First-principles data

formula  system  theory  remark  nuclear quadrupole coupling constant C_Q of ¹⁷O [MHz]  asymmetry η_Q of the quadrupole coupling tensor
non-crystalline InGaZnO4 formed by cooling at 3 kelvin per picosecond  O atom (bonded to 2 In and 2 Zn; 2.46 Å from the defect) at an O vacancy holding two H (charge 0; as two H on metals; the missing O was bonded to 2 In and 1 Zn; nearest metals In at 2.0 Å, In at 2.1 Å, Zn at 2.2 Å, Ga at 2.9 Å and Zn at 3.3 Å)  r2SCAN  such values missed their lab check; a learned potential made the glass  -4.08  0.73